Calculated properties

SiI2 [P-3m1] was studied in r2SCAN+rVV10, where its net magnetic moment equals 0.00 μB/atom.
Within r2SCAN+rVV10, Hg$_6$Rb$_2$S$_7$ [#102] is found to have a shear modulus of 13 GPa and a Young's modulus of 34 GPa.
In$_2$TeO$_6$ [#136] was studied in HSE06 hybrid DFT, where its computed band gap equals 2.56 eV.
Within r2SCAN meta-GGA, Cu$_2$Mg [#194] is found to have a ratio of the second-greatest to the greatest of the three principal plasma energies of 1, a share of sunlight that a flat surface absorbs of 17 %, a transmittance of daylight through a film 10 nm thick of 36 %, a plasmonic quality −ε1/ε2 at 800 nm of 3.77, a reflectance at 800 nm of 92 % and a contrast of the reflectance between polarisations at 800 nm of 1 points.
Within phonons at Γ and the response to a field (r2SCAN+rVV10), Ge$_2$Te$_3$ [#162] (temperature: 600, bands: hse06, carriers: electrons, doping: 19) is found to have a static permittivity, as AMSET was given it of 12.8 and a polar phonon's effective energy of 26 meV.
AlReSi [#107] was studied in r2SCAN meta-GGA, where its static dielectric constant equals 35.6.
NaLi$_2$Al$_3$N$_{12}$ [#31] was studied in r2SCAN+rVV10, where its shear modulus equals 37.7 GPa and its Young's modulus equals 95.3 GPa.
Within phonons at Γ and the response to a field (r2SCAN+rVV10), Ag2ScInTe4 [I-42m] (temperature: 300, bands: hse06, carriers: holes, doping: 19) is found to have a static permittivity, as AMSET was given it of 10.8 and a polar phonon's effective energy of 19 meV.
Within Boltzmann equation in PET-MAD, on a structure that the potential relaxed and DFT didn't, α-AlF3 [R-3c] (temperature: 300, grain: 20) is found to have a mean lattice thermal conductivity in grains of 20 nm at 300 K by the Boltzmann equation in a learned potential of 11.26 W/(m K).
Within r2SCAN meta-GGA, Bi$_4$GeO$_7$Te (310) [#26] is found to have a surface energy of 0.56 J/m2.
Within r2SCAN meta-GGA, Ti4V4Fe14NiBeSi8 [F-43m] is found to have a volume of 11.3 Å³/atom.
InReTi$_2$Sc$_2$ [#123] was studied in DFT (PBEsol), where its volume equals 18.7 Å³/atom.
Within PET-MAD, harmonic, on a structure that the potential relaxed and DFT didn't, K2Pb3ThF12 [P-6] (element: F) is found to have a lowest optical phonon at Γ (negative if imaginary) by a learned potential of 30 cm⁻¹, a highest phonon at Γ without the LO shift by a learned potential of 447 cm⁻¹, a lowest phonon among the waves that double the cell (negative if imaginary) by a learned potential of 27 cm⁻¹, a most imaginary phonon (negative, or 0 if there is none) by a learned potential of 0 cm⁻¹, a top of the phonon spectrum by a learned potential of 455 cm⁻¹ and a mean phonon frequency by a learned potential of 183 cm⁻¹.
Mn$_3$Rb$_2$S$_4$ [#72] was studied in r2SCAN+rVV10, where its density equals 3.56 g/cm³, its energy above competing phases equals -80 meV/atom and its cohesive energy equals 4.02 eV/atom. When it is measured, the density is 3.37 g/cm³ (orthorhombic, Cs2Mn3S4 type, single crystal, pycnometry).
Within Boltzmann equation in PET-MAD, on a structure that the potential relaxed and DFT didn't, NbKO$_2$ [#187] (temperature: 300) is found to have a mean lattice thermal conductivity at 300 K by the Boltzmann equation in a learned potential of 30.80 W/(m K), a lattice thermal conductivity in its best direction at 300 K by the Boltzmann equation in a learned potential of 39.99 W/(m K), a lattice thermal conductivity in its worst direction at 300 K by the Boltzmann equation in a learned potential of 12.43 W/(m K), a ratio of the best direction's lattice thermal conductivity to the worst's at 300 K by the Boltzmann equation in a learned potential of 3.22, a mean lattice thermal conductivity with one isotope of each element at 300 K by the Boltzmann equation in a learned potential of 31.60 W/(m K) and a mean width of the phonons, as a share of their frequency, at 300 K by the Boltzmann equation in a learned potential of 0.63 %.
Within HSE06 hybrid DFT, Hg2WO4 [C2/c] is found to have a computed band gap of 3.26 eV.
Sr2Nb5O9 [P4/mmm] was studied in r2SCAN meta-GGA, where its shear modulus equals 109 GPa and its Young's modulus equals 277 GPa.
IrOs$_2$Sc$_3$Ge$_2$B (120) [#38] was studied in r2SCAN meta-GGA, where its surface energy equals 2.11 J/m2.
Sm2Zr2O7 [Fd-3m] was studied in r2SCAN meta-GGA, where its volume equals 13.6 Å³/atom.
Within r2SCAN+rVV10 with the gap of HSE06, with independent particles, wurtzite MgTe is found to have a highest principal long-wave refractive index of 2.29 and an energy of the single oscillator that stands for its dispersion of 5.8 eV.
Within r2SCAN meta-GGA, CuIn2S4 [Fd-3m] is found to have a net magnetic moment of 0.00 μB/atom.
Within r2SCAN+U, PbV4O9 [P4/n] is found to have a largest atomic moment of 0.70 μB, a magnetisation of 0.00 T and a lead of parallel spins over the best other order of -2 meV per magnetic atom.
Within r2SCAN meta-GGA, L12-ordered AgCu$_3$ is found to have a volume of 12.9 Å³/atom.
Within r2SCAN meta-GGA, LiTiPdIn [F-43m] (temperature: 300) is found to have a lattice thermal conductivity in its best direction at 300 K by the Boltzmann equation in r2SCAN of 8.54 W/(m K), a mean lattice thermal conductivity with one isotope of each element at 300 K by the Boltzmann equation in r2SCAN of 8.75 W/(m K), a share of the heat-carrying phonons' scattering that is by four-phonon collisions at 300 K by the Boltzmann equation in r2SCAN of 8.1 %, a free path beyond which half of the heat is carried at 300 K by the Boltzmann equation in r2SCAN of 69.5 nm, a lattice thermal conductivity along a at 300 K by the Boltzmann equation in r2SCAN of 8.54 W/(m K) and a lattice thermal conductivity along b at 300 K by the Boltzmann equation in r2SCAN of 8.54 W/(m K).
Ge$_3$NbN$_5$ (0001) [#164] was studied in r2SCAN meta-GGA, where its work function equals 5.46 eV.
TlNbSe3 [P212121] was studied in r2SCAN+rVV10, where its formation energy equals -0.76 eV/atom.
Within r2SCAN meta-GGA, MoVTa$_2$C$_4$ [#194] is found to have a shear modulus of 211 GPa and a Young's modulus of 518 GPa.
Within r2SCAN meta-GGA, SiTe2 [P21/c] is found to have a density of 4.58 g/cm³, an energy above competing phases of 5 meV/atom and a cohesive energy of 3.17 eV/atom. In experiments on SiTe2 (phase not stated), the density is 4.39 g/cm³.
Ga$_4$LaTlI$_8$ [#82] was studied in r2SCAN+rVV10, where its shear modulus equals 6 GPa and its Young's modulus equals 16 GPa.
Tm$_3$S$_4$ [#139] was studied in r2SCAN+rVV10, where its bulk modulus equals 90 GPa.
Within r2SCAN's bands fitted to HSE06's (with spin-orbit coupling), Tl$_2$SeS [#127] (temperature: 300, bands: hse06, carriers: electrons, doping: 19) is found to have a band gap of the bands used, in HSE06 with spin-orbit coupling of 0.81 eV.
RuMoB$_4$ [#59] was studied in DFT (PBEsol), where its resistivity at 300 K of a square wire 8 nm wide equals 10.7 μΩ cm.